Computed values

| Crystal | Space group | Case | Method | Remark | Result |
|---|---|---|---|---|---|
| Mg$_3$Ni$_3$MnO$_8$ | R$\bar{3}$m | - | r2SCAN+U | - | mean atomic volume 9.7 Å³ per atom |
| TiTaRe$_2$ | Fm$\bar{3}$m | - | r2SCAN meta-GGA | - | heat of formation -0.51 eV per atom |
| Ni$_2$Ga$_3$ | P$\bar{3}$m1 | (11$\bar{2}$0) facet, slab: large | r2SCAN meta-GGA | - | ΔE_H* (r2SCAN) -0.40 eV; r2SCAN-calculated adsorption energy E$_{ads}$ for CO -1.552 eV; r2SCAN adsorption energy of H relative to that of CO 1.15 eV |
| TiPd$_4$In$_3$ | I4/mmm | - | r2SCAN meta-GGA | - | heat of formation -0.60 eV per atom |
| SmCrTeO$_6$ | P$\bar{3}$1c | (10$\bar{1}$2) facet | the study of adsorption in HSE06+D4 (starting from r2SCAN's structures) | - | adsorption energy E$_{ads}$ of CO calculated using HSE06 with the D4 dispersion correction -0.73 eV |
| Pd$_4$Ag$_3$ | C2/m | - | r2SCAN meta-GGA | - | heat of formation -0.06 eV per atom |
| NiPdSi$_2$ | P2$_1$/m | Na in an interstitial position ($\mathrm{Na_{i}}$) | r2SCAN meta-GGA | with the framework broken | single-atom sodium binding energy in the host -2.05 eV |
| sulvanite-type copper vanadium telluride | P$\bar{4}$3m | neutral Cu vacancy ($\mathrm{Vac_{Cu}}$), Cu-rich growth conditions | r2SCAN+rVV10 | - | formation enthalpy 0.81 eV |
| Sr$_3$Cu$_2$Sc$_2$O$_5$S$_2$ | I4/mmm | - | a search for surface states (r2SCAN) | - | calculated extension of empty surface states into the gap from the conduction band edge 0.00 eV; calculated intrusion of filled surface bands into the bulk gap 0.00 eV; calculated energy range of the band gap covered by surface states 0.00 eV |
| V6O11 | P-1 | (103) surface | r2SCAN+U | - | surface energy 0.83 J/m² |
| CrHf2O6 | P-1 | - | r2SCAN+U | - | heat of formation -3.16 eV per atom |
| Ga$_2$V$_4$O$_9$ | C2/c | - | r2SCAN+U | - | formation energy of a surface O vacancy 4.77 eV |
| TaRu$_5$ | P$\bar{6}$2m | - | r2SCAN meta-GGA | - | heat of formation -0.10 eV per atom |
| pyrochlore neodymium stannate | - | (110) facet | r2SCAN meta-GGA | - | surface energy 1.38 J/m² |
| dichromium phosphide | Imm2 | spin-unpolarized | r2SCAN+rVV10 | - | heat of formation -0.23 eV per atom |
| ordered Hg$_{0.25}$Cd$_{0.75}$Te | P$\bar{4}$3m | - | r2SCAN+rVV10 | - | E$_b$ (hydrogenic donor) 5.0 meV; donor Bohr radius 110.0 angstrom; static dielectric constant for point-charge screening 13.2 |
| NiCu15 | P-6m2 | interstitial He | r2SCAN meta-GGA | - | single-atom helium binding energy in the host -3.97 eV; V(host + one He atom) − V(host) 9.6 Å³; difference in total cell magnetic moment (with minus without one interstitial He atom) 0.00 μ_B |
| Y6RuO12 | R-3 | - | r2SCAN meta-GGA | - | shear elastic modulus 64 GPa; Young modulus 168 GPa |
| RbYS$_2$ | R$\bar{3}$m | - | r2SCAN meta-GGA | - | shear elastic modulus 29 GPa; Young modulus 72 GPa |
| cubic double perovskite Cs$_2$AgAlBr$_6$ | - | - | HSEsol | - | net magnetic moment μ 0.00 μB per atom |
| La$_2$Ir | I4/m | - | r2SCAN meta-GGA | - | volumetric mass density 6.73 g/cm³; cohesion energy 5.61 eV per atom; total DOS at the Fermi energy 0.669 per eV per atom |
| Sc$_5$Si$_3$ | P6$_3$/mcm | (11$\bar{2}$2) facet | r2SCAN+rVV10 | - | work function Φ 3.56 eV |
| TaV$_3$C$_2$ | Imma | (001) facet | r2SCAN+rVV10 | - | surface energy 3.50 J/m² |
| anti-ThCr2Si2-type La$_2$BiO$_2$ | - | (103) facet | r2SCAN meta-GGA | - | work function Φ 2.81 eV |
| ZrNb2Te6 | P-31m | (0001) surface | r2SCAN+D4 | - | surface energy 0.16 J/m² |
| RaHfO$_3$ | Pm$\bar{3}$m | - | HSE06 hybrid DFT | - | calculated E$_{gap}$ 5.21 eV |
| Zn$_2$BeO$_3$ | Imm2 | - | r2SCAN+rVV10 | - | conduction-band density of states effective mass 0.31 m_e; valence-band DOS effective mass 2.32 m_e; smallest principal value of the conduction-band effective mass tensor 0.31 m_e; heaviest principal electron mass 0.32 m_e; splitting between the spin-up and spin-down conduction band minima 0.00 eV; minimum splitting between the top two valence bands near the VBM 0.11 eV |
| cubic double perovskite barium magnesium tungstate | - | - | HSE06 hybrid DFT | - | calculated E$_g$^dir 4.39 eV |
| TlSn$_2$Te$_3$ | Immm | - | r2SCAN meta-GGA | - | particle elongation (Gibbs–Wulff construction) 1.03; Wulff shape flatness 1.114; percentage of total facet area from the dominant form in the equilibrium morphology 36 %; area-weighted mean surface energy from the Wulff construction 0.20 J/m²; formation energy ΔE$_f$ for a 5 nm crystallite -0.220 eV per atom; equilibrium crystal shape (ECS) sphericity Ψ 0.93 |
| Ni3Se8 | R-3 | - | r2SCAN+rVV10 | - | mean atomic volume 19.0 Å³ per atom |
| HfTaN | P4/nmm | - | r2SCAN meta-GGA | - | particle elongation (Gibbs–Wulff construction) 1; Wulff shape flatness 1.06; percentage of total facet area from the dominant form in the equilibrium morphology 43 %; area-weighted mean surface energy from the Wulff construction 2.115 J/m²; formation energy ΔE$_f$ for a 5 nm crystallite -0.978 eV per atom; equilibrium crystal shape (ECS) sphericity Ψ 0.87 |
| PuSb$_3$ | C2/m | - | r2SCAN meta-GGA | - | volumetric mass density 9.30 g/cm³; ΔE vs. competing phases 104 meV/atom; cohesion energy 3.16 eV per atom; total DOS at the Fermi energy 0.88 per eV per atom |